Computed values

Crystal	Symmetry	System	Theory	Minimum optical phonon frequency ω_min at the Γ point (imaginary modes negative) [1/cm]
stannite-type Cu2CdGeTe4	-	-	vdW-DF3-opt2	37.82
In5NP2As2	#160	3 GPa	DFT-PBEsol	27.59